Compound  Space group  System  Functional  m_e* [mₑ]
ordered Sc0.5Al0.5N  P-4m2, #115  biaxial ε_∥ = +1.5%, (100) plane  WC  0.62
wurtzite AlN  P63mc  +3% uniaxial strain along [1-100]  DFT (LDA)  0.30